First-principles data

formula & symmetry & system & theory & remark & result \\
\hline
Cs2TlMnCl6 & - & thin (110)-oriented layer, thickness ≈ 8 Å, indices referred to the ordered cell, F substituted for the outermost Cl & HSEsol & - & theoretical band gap 2.3 eV \\
Ti4N3 & #139 & (100) slab, film thickness 4.2 Å & HSE06 & doubtful: it includes the strain energy of another functional's geometry & surface energy 1.6 J/m² \\
SnGe3 & R-3m & Al substituting for Ge (site 3 of 3), 4.17% Al & HSE06 & - & density of states within about 0.4 eV of the Fermi level 0.102 states/eV per atom \\
Sc2Ni6Si & #12 & (110) slab, film thickness 8.6 Å & BEEF-vdW & doubtful: it includes the strain energy of another functional's geometry & surface energy 2.0 J/m² \\
titanium orthosilicate & #113 & (001) slab, film thickness 5.7 Å & revTPSS & doubtful: it includes the strain energy of another functional's geometry & surface energy 0.7 J/m² \\
Ga2AlBAs4 & #160 & neutral V_Al defect, vs. pure elements, 72 atoms/cell & r2SCAN+rVV10 & doubtful & formation energy 3.3 eV \\
TlMnSbI6 & #149 & (11-20) slab, film thickness 15.0 Å & HISS & - & largest spin moment on one atom 4.726 μB \\
Pd9Te16N2 & R3m & far pair & HSE06 & - & density of states within about 0.4 eV of the Fermi level 0.415 states/eV per atom \\
Zn2HgS3 & #1 & - & HSE06+D3(BJ) & - & theoretical band gap 1.7 eV \\
Tl2LiAgIBrCl2 & #25 & - & r2SCAN & - & volume 30 Å³ per atom \\
YMn2B2 & #139 & - & PBEsol+SOC & - & net magnetic moment 0.3 μB per atom \\
HfFePtAl & #216 & - & MACE-MPA-0 (machine-learned potential) & without LO-TO splitting & highest zone-center phonon frequency 254 cm⁻¹ \\